Formula & Symmetry & Functional & Result \\
\hline
monoclinic RbAuI$_3$ & C2/m, #12 & r²SCAN+rVV10 & valence-band separation E$_{v1}$ − E$_{v2}$ 0.26 eV \\
Mo2RhPd & P4/mmm & r²SCAN & electronic density of states at the Fermi level N(E$_F$) 0.74 per eV per atom \\
KTl2Cl3 & Immm & r²SCAN & non-SOC r2SCAN band gap 3.38 eV \\
orthorhombic ZrTaNi$_2$ & Amm2, #38 & r²SCAN & interband ε$_2$ at 3 eV 18; interband ε$_2$ at 5 eV 13 \\